DFT (r2SCAN) predicts that a sheet of CuGaBr4 in P2/m (1 layer) has an IP of 5.3 eV. DFT (r2SCAN) gives the (11$\bar{2}$0) face of NbLiO$_{2}$ in P6$_{3}$/mmc (5.7 Å thick layer) an IP of 2.8 eV. PBEsol+D3(BJ) predicts that the (11$\bar{2}$0) face of ZnSiCS in R3m (6.6 Å thick layer) has an IP of 4.9 eV. PBE+D3(BJ) gives the (11$\bar{2}$0) face of CaKCO$_{3}$F in P$\bar{6}$m2 (5.1 Å thick layer) an IP of 5.5 eV. DFT-PBE gives the (10$\bar{1}$0) face of Al$_{3}$Ga$_{3}$As$_{2}$PSb$_{3}$ in P31m (12.5 Å thick layer) an IP of 4.7 eV. MS2 gives a slab cut parallel to the (110) plane of CdSe (~13 Å thick, outermost Se replaced by S) an IP of 5.9 eV. As measured, CuI (F-43m) has an ionisation energy of 6 eV (photoemission threshold). r2SCAN+D3(BJ) predicts that a two-dimensional structure of tetragonal CuI (1 monolayer) has an IP of 4.9 eV. DFT-PBEsol gives the (11$\bar{2}$0) face of NiTeSe in P3m1 (3.7 Å thick layer) an IP of 4.4 eV. DFT-PBE predicts that a two-dimensional structure of MoW$_{2}$S$_{5}$Se in Cm (2-layer slab) (remark: doubtful) has an IP of 5.5 eV. DFT (LDA) gives a two-dimensional structure of PtS$_{2}$ in P$\bar{3}$m1 (2-layer slab) an IP of 5.6 eV. DFT-PBEsol gives the (100) face of Cd$_{2}$PbS$_{3}$ in Imm2 (6.3 Å thick layer) an IP of 5.1 eV. rSCAN gives the (10$\bar{1}$1) face of Mg$_{2}$CaSb$_{2}$ in P$\bar{3}$m1 (14.2 Å thick layer) an IP of 5.2 eV. r2SCAN+rVV10 gives a two-dimensional structure of Janus SnSSe in P3m1 (2-layer slab) (remark: doubtful) an IP of 6.2 eV. r2SCAN+D4 gives the (010) face of AlAuAsBr in Cc (9.1 Å thick layer) an IP of 5.5 eV. DFT (r2SCAN) predicts that a two-dimensional structure of Sb$_{2}$SeTe$_{2}$ in R3m (2-layer slab) (remark: doubtful) has an IP of 5.4 eV. DFT-PBE gives the (11-20) surface of CdGePAs in R3m (10.2 Å film) an IP of 4.8 eV. DFT-PBE predicts that the (11-20) surface of PbSnSTe in R3m (6.6 Å film) has an IP of 4.4 eV. PW91 predicts that the (110) face of chalcopyrite AlAgS$_{2}$ (4.0 Å thick layer) has an IP of 6.5 eV. r2SCAN+rVV10 predicts that a two-dimensional structure of HfSnO$_{3}$ in R$\bar{3}$ (1 monolayer) has an IP of 5.9 eV. vdW-DF2 gives a slab cut parallel to the (001) plane of ordered Mg$_{0.5}$Zn$_{0.5}$O (t$_{film}$ ≈ 9 Å, surface ∥ parent {100}_cubic, outermost Zn → Sn) an IP of 4.5 eV. HSE06@PBE gives the (110) face of NaRbHI in P4mm (6.1 Å thick layer) an IP of 5.3 eV. In experiments on SiO2 (amorphous), the ionisation energy is 9.4 eV. HSE06@PBE gives the (001) face of cristobalite SiO$_{2}$ in P4$_{1}$2$_{1}$2 (6.8 Å thick layer) an IP of 9.3 eV. rev-vdW-DF2 gives the (100) face of ordered InP$_{0.2}$As$_{0.8}$ in I$\bar{4}$ (19.1 Å thick layer) an IP of 4.5 eV. Experimentally, CsI (Pm-3m) has an ionisation energy of 6.4 eV (photoemission threshold). DFT-PBE predicts that the (001) face of CsI in Fm$\bar{3}$m (7.6 Å thick layer) has an IP of 5.4 eV. DFT (LDA) predicts that the (010) face of GeSiN$_{2}$O in Cc (5.6 Å thick layer) has an IP of 6.6 eV. In experiments on HgTe (F-43m), the ionisation energy is 5.5 eV (photoelectric threshold). DFT-PBEsol predicts that the (110) face of cubic HgTe in F$\bar{4}$3m (11.6 Å thick layer) has an IP of 4.8 eV. DFT-PBE predicts that an In4AlGaAs6(010) slab in No. 8 (film thickness 18.9 Å) has an IP of 4.7 eV. DFT (r2SCAN) gives a two-dimensional structure of MoWSe$_{2}$Te$_{2}$ in Cm (1 monolayer) an IP of 5.0 eV. Experiment gives SrF2 (Fm-3m) an ionisation energy of 10.96 eV (printed as work function, counted from valence band top). DFT (r2SCAN) gives the (311) face of cubic SrF$_{2}$ in Fm$\bar{3}$m (10.4 Å thick layer) an IP of 7.3 eV. DFT-PBEsol predicts that the (010) face of Ga$_{5}$P$_{2}$As$_{2}$Sb in Cm (8.0 Å thick layer) has an IP of 5.0 eV. DFT-PBE gives the (11$\bar{2}$0) face of Ge$_{5}$Si$_{2}$C in P3m1 (9.4 Å thick layer) an IP of 4.5 eV. HSE06@PBE predicts that the (010) surface of InGaAlAs3 in Imm2 (10.4 Å film) has an IP of 5.3 eV.